First-principles data

crystal, space group, case, method, density of states within about 0.4 eV of the Fermi level [states/eV per atom]
Nb2TiSnS8, C2, "Bi at the Sn position, 1/4 substitution", vdW-DF3-opt2, 0.440
Ga3Ag4InSr2, P-4m2, -, PBEsol, 0.503
TiNbW2N4, Amm2, "neutral N interstitial, 24-atom cell", PBEsol, 0.236
CoZr6As2, P31m, "neutral Zr self-interstitial, supercell size: 27 atoms", PBEsol, 0.862
AlTiSr2O6, Fm-3m, "neutral Sr vacancy, supercell size: 40 atoms", AM05, 0.651
AuNbZr2, P4/mmm, -, HSE06, 0.831
L12 Co3V, -, -, HSE12s, 0.373
AuSb, R-3m, "Sn at the Sb position, 1/14 substitution", GAM, 0.453
cubic Laves phase Co2Ti, -, "In at the Ti position, 1/8 substitution", r²SCAN, 1.344
PtIr3Y2Si4, C222, -, r²SCAN, 0.411
Ba2CaTaO6, C2/m, "K substituting for Ca, 1 in 4", r²SCAN-L, 0.982
SnNiRhLaSb, P4/nmm, "neutral Rh on the Sb site, supercell size: 30 atoms", r²SCAN+SOC, 0.629
Sn3Ge2, I-4m2, -, PBEsol, 0.098
AlY3O, Pm-3m, "Lu at the Y position, 1/24 substitution", BEEF-vdW, 0.597
CrMo3, Pm-3n, -, HSE06, 0.456
Sn2Al2La, Fmmm, -, HSE06, 0.576